Simulation summary

1. monoclinic HfO2 [P21/c], F on O's site next to La on Hf's site, in its lowest form at each charge: r²SCAN (remark: its two charges lie on unlike sites or axes; one charge would lose its carrier to a band; not checked against measurements) charge-state transition level (0/-2) referenced to the VBM 4.73 eV, shift per unit pressure of the (0/-2) defect level measured from the valence band edge, E$_{T}$ − E$_{V}$ 7 meV/GPa, pressure coefficient of the (0/-2) transition level relative to the conduction band, as depth below the CBM -2 meV/GPa
2. 2-atom bismuth cluster supported on bare β-Si$_{3}$N$_{4}$(0001), not reacted with the substrate: r2SCAN+rVV10 (remark: this method missed its lab check; the surface is metastable, as it has a lower form) flat-lying to heaped or upright conversion energy 3.26 eV